| Formula | Case | Theory | Remark | Electron work function [eV] |
|---|---|---|---|---|
| ZrSeTe | free-standing 2D crystal | PBEsol | doubtful | 4.97 |
| MoSeTe | free-standing 2D crystal, -1.5% equibiaxial in-plane strain | LDA | doubtful | 4.94 |